First-principles data

At the optB88-vdW level, AgAl5S8 (space group F-43m, cubic) shows a hole mass (harmonic mean over directions) of 1.074 m_e.
At the DFT-PBEsol level, InGaAl2O6 (space group R3, rhombohedral) ((0001) in-plane biaxial strain of -1.2%) (remark: doubtful) shows a hole mass (harmonic mean over directions) of 1.691 m_e.
According to DFT (LDA), Ag4ClI3 (space group P3m1, trigonal) (+1% uniaxial deformation along [11-20]) has a hole mass (harmonic mean over directions) of 0.542 m_e, an energy relative to the unstrained cell of 0.186 meV/atom and a uniaxial stress, positive in tension of 0.219 GPa.
At the DFT-PBE level, In2ScAlN4 (space group Cm, monoclinic) (+1% uniaxial deformation along [100]) (remark: doubtful) shows a hole mass (harmonic mean over directions) of 1.505 m_e.
At the DFT (LDA) level, LiCuCl2 (space group R-3m) (at 3 GPa) shows a hole mass (harmonic mean over directions) of 1.499 m_e.
According to PW91, a 2D sheet of Zr3Cl4F2 (in-plane uniaxial ε = +1.5%, ⊥ shortest lattice translation) has a hole mass (harmonic mean over directions) of 0.525 m_e.
At the DFT-PBEsol level, AlBN2 (space group P3m1, trigonal) shows a hole mass (harmonic mean over directions) of 0.833 m_e.
According to DFT-PBEsol, Ba2SrTi3O9 (space group Pm, monoclinic) (remark: doubtful) has a hole mass (harmonic mean over directions) of 1.243 m_e.
At the DFT-PBEsol level, Ga4Al2PAs5 (space group Cm, monoclinic) ((100) in-plane biaxial strain of -1.5%) shows a hole mass (harmonic mean over directions) of 0.157 m_e, an energy relative to the unstrained cell of 5.494 meV/atom and a mean in-plane stress, positive in tension of -2.599 GPa.
According to rev-vdW-DF2, Na4H3F (space group Pm-3m, cubic) ([110] axis strained by +1%, remaining dimensions unchanged) (remark: doubtful) has a hole mass (harmonic mean over directions) of 1.486 m_e.
At the DFT-r2SCAN level, WMoSe4 (space group P-6m2, hexagonal) ((0001) in-plane biaxial strain of +0.5%) shows a hole mass (harmonic mean over directions) of 0.793 m_e.
According to AM05, Ga2AlSb3 (space group I-4m2, tetragonal) has a hole mass (harmonic mean over directions) of 0.065 m_e, a shear modulus (Hill average) of 30.84 GPa, a Young's modulus (Hill average) of 76.86 GPa, an elastic constant C11 of 96.58 GPa and an elastic constant C12 of 18.75 GPa.
According to DFT-PBEsol, K2TaSbO6 (space group Fm-3m, cubic) (remark: doubtful) has a hole mass (harmonic mean over directions) of 1.328 m_e.
At the DFT-PBEsol level, Cs2SnCdI6 (space group P4/m, tetragonal) (+1.5% biaxial strain in (100), no Poisson relaxation) shows a hole mass (harmonic mean over directions) of 0.333 m_e.
At the DFT-PBE level, Ba3ZrHf2O9 (space group P4/mmm, tetragonal) (remark: doubtful) shows a hole mass (harmonic mean over directions) of 1.140 m_e.
According to DFT-r2SCAN, InNbO4 (space group P-4m2) (at 2 GPa) has a hole mass (harmonic mean over directions) of 1.528 m_e.
At the mBJ level, RbNaH2O2 (space group Pm, monoclinic) (remark: doubtful) shows a hole mass (harmonic mean over directions) of 3.073 m_e.
According to DFT-PBE, KLiSbNbO6 (space group R3) has a hole mass (harmonic mean over directions) of 2.253 m_e.
According to DFT-PBE, Sr2HfTiO6 (space group Pmm2, orthorhombic) ((010) in-plane biaxial strain of +1.5%) (remark: doubtful) has a hole mass (harmonic mean over directions) of 1.311 m_e.
According to DFT-r2SCAN, LaLuAl2O6 (space group I-42m, tetragonal) (+3% biaxial strain in (001), no Poisson relaxation) (remark: doubtful) has a hole mass (harmonic mean over directions) of 1.303 m_e.
At the DFT-PBEsol level, YTaO4 (space group P4/nbm, tetragonal) (remark: doubtful) shows a hole mass (harmonic mean over directions) of 3.470 m_e.
According to DFT-PBE, ScInSn2Al2O8 (space group Pm) (at 3 GPa) (remark: doubtful) has a hole mass (harmonic mean over directions) of 1.300 m_e.
At the SCAN level, Li2ZrMoO6 (space group R3, rhombohedral) shows a hole mass (harmonic mean over directions) of 2.151 m_e.
According to DFT-PBEsol, CuAlTe2 (space group I-42d) has a hole mass (harmonic mean over directions) of 0.228 m_e.
At the rev-vdW-DF2 level, Sn2SbVO6 (space group Amm2, orthorhombic) (cell parameters taken from Sn2SbNbO6) (remark: doubtful) shows a hole mass (harmonic mean over directions) of 1.665 m_e.
According to AM05, InGaAlP3 (space group P3m1, trigonal) has a hole mass (harmonic mean over directions) of 0.246 m_e.
At the PBE+D3(BJ) level, GaYN2 (space group P-4m2, tetragonal) shows a hole mass (harmonic mean over directions) of 1.449 m_e, a shear modulus (Hill average) of 32.89 GPa, a Young's modulus (Hill average) of 91.12 GPa, an elastic constant C11 of 218.9 GPa and an elastic constant C12 of 64.55 GPa.
At the DFT (LDA) level, BaPbZr2O6 (space group Amm2, orthorhombic) shows a hole mass (harmonic mean over directions) of 1.605 m_e.
At the PBE+D3 level, In2GeSiO7 (space group Cm, monoclinic) ((001) in-plane biaxial strain of +2.4%) (remark: doubtful) shows a hole mass (harmonic mean over directions) of 1.607 m_e.
According to DFT-r2SCAN, Mg4TeSe3 (space group R3m) (-1% biaxial strain in the (0001) plane) has a hole mass (harmonic mean over directions) of 0.521 m_e.
According to DFT-PBE, a 2D sheet of SnGeSb4Te8 (+1% uniaxial strain along the shortest lattice vector) has a hole mass (harmonic mean over directions) of 0.411 m_e, an energy relative to the unstrained cell of 0.470 meV/atom and a uniaxial stress, positive in tension of 0.777 N/m.
At the WC level, Ba2LaAsO6 (space group Fm-3m, cubic) (remark: doubtful) shows a hole mass (harmonic mean over directions) of 1.614 m_e.